First-principles data

P2Se (space group C2/m)
functional: DFT (LDA)
remark: doubtful: it relaxed to a cell whose proportions differ from the given one's by over 8%
DOS within ~0.4 eV of E_F: 0.187 states/eV per atom

Al3N2P (space group P3m1)
functional: DFT-PBEsol
lowest zone-center optical phonon frequency (negative if imaginary): 114.7 cm^-1